Simulation summary

RbKC2O2 [Cmcm] was studied in SCAN (remark: doubtful: it includes the strain energy of another functional's geometry), where its E_mix (ref. KCO and RbCO, both I4/mmm) equals 7.035 meV atom⁻¹.